| Formula | Symmetry | Functional | Result |
|---|---|---|---|
| Sc₃Mg₁₂Si | P2₁/m | r²SCAN | density 2.11 g/cm³; energy above competing phases 56 meV/atom; cohesive energy 2.42 eV/atom; states at Fermi level 0.51 per eV per atom |
| KTlTiO₃ | Pbcm | r²SCAN | density 5.72 g/cm³; energy above competing phases 36 meV/atom; cohesive energy 5.02 eV/atom |